| formula | space group | method | result |
|---|---|---|---|
| cubic TaFeLaNaO6 | F-43m | vdW-DF-C09 | magnetization M 0.45 μ_B/atom |
| monoclinic Sn3GeO8 | P2/m | PBE+D3 | effective mass of electrons 0.28 m0 |